Simulation summary

Compound, Space group, Case, Method, Remark, Result
Ti2Se3(11-20) surface, "R-3c, No. 167", 12.5 Å thick film, DFT (PBEsol), -, surface energy 0.81 J/m2
CoSn4, P4/nbm, "(101) surface, 8.3 Å film", r²SCAN+rVV10, -, work function 4.47 eV
TbNaS2, "R-3m, No. 166", -, SevenNet-0 (machine-learned potential), -, volume 23.3 Å³/atom
AgPd2Hf, "P4/mmm, No. 123", "neutral H_{i} center, 32-atom supercell, referenced to the pure elements", DFT (PBEsol), doubtful, formation energy 0.14 eV
Zr3C2Sn, "P63/mmc, No. 194", "neutral V_{Zr} center (3-fold site), 36-atom supercell", hybrid DFT (HSE06), -, density of states within about 0.4 eV of the Fermi level 0.234 states/eV per atom
AlIr2Mg2(0 1 0) surface, "Immm, No. 71", 11.1 Å thick film, DFT (PBEsol), -, density of states within about 0.2 eV of the Fermi level 0.471 states/eV per atom
ZnFeTa4(1 0 1) surface, "P4/mcc, No. 124", 5.8 Å thick film, hybrid DFT (HSE06), -, calculated band gap 0.00 eV
Mo4TiS8Se2, -, "W_{Mo} center (site 2 of 4) in a sheet, 1 in every 8 substituted", DFT (r2SCAN), doubtful, ionization potential 5.85 eV
MoTaSe2Te2, "P3m1, No. 156", "Br_{Te} center (site 1 of 4), 1 in every 12 substituted", SevenNet-l3i5 (machine-learned potential), doubtful: it includes the strain energy of another functional's geometry, substitution energy 0.15 eV
BiHgBaNa, "F-43m, No. 216", -, hybrid DFT (HSE06), -, calculated band gap 1.07 eV
RbAuF6, R-3, -, GW (G0W0 from r²SCAN), -, calculated widest gap near the Fermi level 6.764 eV; calculated gap between filled and empty levels 6.764 eV
Mg2RbCsSb2, "P4mm, No. 99", "neutral V_{Mg} center, 24-atom supercell, referenced to the pure elements", DFT (PBEsol), doubtful, formation energy 2.53 eV